Within DFT (PBEsol), FeSb2S4 in Pnma (at 3 GPa) (remark: doubtful: the gap is so narrow that the bands may be crossed or inverted) is found to have a calculated VBM–CBM gap of 0.11 eV.

Within PET-MAD-S 1.6 (machine-learned potential), ordered In0.5Ga0.5P0.5As0.5 in R3m (+0.75% biaxial strain in the (0001) plane) is found to have a strain energy per atom of 1.106 meV atom⁻¹ and a mean in-plane stress (negative in compression) of 0.963 GPa.

TiTaGe4 in F222 (-0.5% biaxial strain in the (100) plane) was studied in MACE-MPA-0 (machine-learned potential), where its cell volume per atom equals 16.0 Å³ per atom.

ordered ZnSe0.5S0.5 in P-4m2 (-1% biaxial strain in the (001) plane) was studied in Stillinger-Weber (force field) (remark: without LO-TO splitting), where its highest phonon wavenumber at q = 0 (without LO–TO splitting) equals 445 1/cm.

demicheleite-(Cl) (bismuth sulfide chloride) (-1.5% biaxial strain in the (001) plane) was studied in DFT-LDA, where its calculated VBM–CBM gap equals 1.70 eV. In the lab, unstrained BiSCl (SbSI type, Pnma) shows a band gap of 1.89 eV.

Within HSE06@PBE, ordered Ge2.5Si0.5N4 in Pm (at 5 GPa) is found to have a calculated minimum direct band gap of 3.869 eV.

A two-dimensional (2D) nanosheet of Sc2BiSbSe4Te2 (+2% biaxial strain in its plane) was studied in HSE06 hybrid DFT (remark: doubtful), where its ionization energy equals 5.02 eV.

Within r2SCAN meta-GGA, ZrTi6PtSi8 in Pm (at 5 GPa) is found to have a lattice parameter a of 4.980 Å, a lattice constant b of 3.659 Å, a length of lattice vector c of 12.88 Å, a density of 5.645 g/cc, an average nearest-neighbour interatomic distance of 2.469 Å and a minimum first-shell distance around Pt of 2.455 Å.

Within vdW-DF-C09, the iron cobalt nitride Fe2Co2N in P4/mmm is found to have a magnetic moment per atom of 1.55 μ_B/atom.

the lutetium gallium oxide LuGa3O6 in Cm (-1.2% biaxial strain in the (010) plane) was studied in PBE+D3(BJ), where its effective mass of electrons equals 0.26 mₑ.

Within DFT-LDA, the tantalum niobium carbide Ta2NbC3 in P-3m1 (at 1.5 GPa) is found to have a DOS at E_F of 0.288 states/eV per atom.

ordered GeS0.25Se0.5Te0.25 in Pm was studied in DFT (PBE) (remark: doubtful), where its effective mass of electrons equals 0.23 mₑ.